r²SCAN run on Ti6SnBi2 (P-62m) finished: average QTAIM atomic volume of Ti = 14.0 Å3, average QTAIM atomic volume of Sn = 29.2 Å3, average QTAIM atomic volume of Bi = 32.7 Å3
r²SCAN run on Aurivillius-phase strontium bismuth niobate (Cmc21) finished: average QTAIM atomic volume of Sr = 15.2 Å3, average QTAIM atomic volume of Bi = 19.6 Å3, average QTAIM atomic volume of Nb = 9.1 Å3, average QTAIM atomic volume of O = 13.6 Å3
r²SCAN run on Sr2ScPd3Sb4 (P-4m2) finished: average QTAIM atomic volume of Sr = 20.0 Å3, average QTAIM atomic volume of Sc = 12.7 Å3, average QTAIM atomic volume of Pd = 24.0 Å3, average QTAIM atomic volume of Sb = 30.1 Å3
r²SCAN run on NiGa (P6/mmm) finished: average QTAIM atomic volume of Ni = 12.5 Å3, average QTAIM atomic volume of Ga = 15.2 Å3
r²SCAN run on α-tantalum hemicarbide finished: average QTAIM atomic volume of Ta = 15.2 Å3, average QTAIM atomic volume of C = 11.1 Å3
r2SCAN+rVV10 run on ErAgP2Se6 (P-31c) finished: average QTAIM atomic volume of Ag = 20.2 Å3, average QTAIM atomic volume of Er = 15.6 Å3, average QTAIM atomic volume of P = 14.8 Å3, average QTAIM atomic volume of Se = 31.0 Å3
r²SCAN run on RhIn2Sn (Cmcm) finished: average QTAIM atomic volume of Rh = 20.4 Å3, average QTAIM atomic volume of In = 20.5 Å3, average QTAIM atomic volume of Sn = 22.7 Å3
r2SCAN+rVV10 run on Nb3SeI3Br4 (P3m1) finished: average QTAIM atomic volume of Nb = 14.7 Å3, average QTAIM atomic volume of Se = 27.9 Å3, average QTAIM atomic volume of I = 37.9 Å3, average QTAIM atomic volume of Br = 31.4 Å3
r²SCAN run on HfZrPd2Cu2Ga2 (P-4m2) finished: average QTAIM atomic volume of Hf = 13.1 Å3, average QTAIM atomic volume of Zr = 13.4 Å3, average QTAIM atomic volume of Pd = 19.3 Å3, average QTAIM atomic volume of Cu = 14.5 Å3, average QTAIM atomic volume of Ga = 15.2 Å3
r²SCAN run on Hf11Ni4Zn9 (Cmmm) finished: average QTAIM atomic volume of Hf = 15.7 Å3, average QTAIM atomic volume of Ni = 17.1 Å3, average QTAIM atomic volume of Zn = 18.4 Å3
r2SCAN+rVV10 run on CsRbSnTeS2 (C2/m) finished: average QTAIM atomic volume of Cs = 40.4 Å3, average QTAIM atomic volume of Rb = 29.9 Å3, average QTAIM atomic volume of Sn = 21.0 Å3, average QTAIM atomic volume of Te = 54.5 Å3, average QTAIM atomic volume of S = 38.2 Å3
r2SCAN+U run on Ni2InO4 (Fd-3m) finished: average QTAIM atomic volume of Ni = 8.2 Å3, average QTAIM atomic volume of In = 14.3 Å3, average QTAIM atomic volume of O = 11.7 Å3